Calculated properties

- monoclinic Sc6Sb5Se in #12, (010) surface, 12.2 Å film: SOGGA calculated band gap 0.00 eV
- hexagonal NiY6Si2 in #189: LAK calculated band gap 0.00 eV
- Hf2Si, slab cut parallel to the (100) plane, about 10 Å thick, with Ti for the outermost Hf: DFT-HSE06 calculated band gap 0.00 eV
- AgTiZr, slab cut parallel to the (100) plane, about 9 Å thick, with Cu for the outermost Ag: DFT-HSE06 calculated band gap 0.00 eV
- tetragonal AlGa2Zr in #119, (100) surface, 3.9 Å film: DFT-HSE06 calculated band gap 0.00 eV
- orthorhombic Ag3ZnCd6Sr in #38: DFT-PBEsol calculated band gap 0.00 eV
- SnGe5 in P21/m, (010) surface, 8.2 Å film, hydrogen-capped: HISS calculated band gap 1.72 eV
- rhombohedral RuTaPb2O6 in #148, (11-20) surface, 5.6 Å film: DFT-HSE06 calculated band gap 1.85 eV
- LaIrSn in P-62m: optB86b-vdW calculated band gap 0.00 eV
- trigonal TiTa2SiC4 in #156, (11-20) surface, 4.9 Å film: HISS calculated band gap 0.63 eV
- rhombohedral Cu2NiBa in #166: DFT-HSE06 calculated band gap 0.00 eV
- monoclinic GaAlAg2S4 in #5: LAK calculated band gap 2.44 eV